First-principles data

DFT-r2SCAN predicts that Ta diffusion along the coincidence interface of Rh(111) with O-terminated α-quartz SiO2(0001) (matched at 13:4 surface cells, rotated by 13.9°, SiO2 strained by -1.5% and -1.5%) (remark: this method missed its lab check; an idealized interface; metastable, as the host can rebuild around the defect) has an E(Ta interstitial or interstitialcy) − E(most stable Ta state there) of 1.27 eV.